Calculated properties

When Pb4 S1 Se2 Te1 (No. 166) (ordering with R3m symmetry, 40% of pairs unlike) is calculated with SevenNet-l3i5 (machine-learned potential), the energy relative to the R3m order with 20% unlike pairs is 1.574 meV/atom.